Computed values

a free-standing (110) film of 2 cation layers cut from tetragonal (P42/nmc) HfO2, indexed on a 3.6 × 3.6 × 5.2 Å cell, bare, held to its symmetry
functional: HSE06 on r²SCAN+rVV10 geometries
remark: not checked against measurements; keeps its phase only while its symmetry is held
specific surface energy (mean of both faces): 2.80 J/m^2
ΔE_tot w.r.t. the bulk P21/c phase: 2429.2 meV per cation
unsigned vacuum potential jump ΔV_vac between opposite faces: 0.00 eV

a free-standing (001) film of 6 cation layers cut from antipolar orthorhombic (Pbca) Hf0.5Zr0.5O2, indexed on a 10.0 × 5.2 × 5.1 Å cell, Hf and Zr in alternate planes, with 2 H2O taken up on each face per 53 Å² cell
functional: r²SCAN on r²SCAN+rVV10 geometries
remark: the same calculation in r2SCAN+rVV10 missed its lab check
specific surface energy (mean of both faces, relative to the crystal and free H2O at 0 K): 0.47 J/m^2
E_ads per H₂O on the clean slab (negative if exothermic): -2.304 eV

unsupported 5-cation-layer ZrO₂ (111) slab cleaved from the monoclinic P21/c phase, pristine surfaces, ε_biaxial = -1.5%
functional: r²SCAN on r²SCAN+rVV10 geometries
remark: not checked against measurements
specific surface energy (mean of both faces, relative to the equally strained crystal): 1.28 J/m^2
E − E_bulk(monoclinic P21/c, unstrained): 406.7 meV per cation
total energy of the uncleaved crystal at matching strain relative to that of undeformed monoclinic bulk (space group P21/c): 22.4 meV per cation
unsigned vacuum potential jump ΔV_vac between opposite faces: 0.00 eV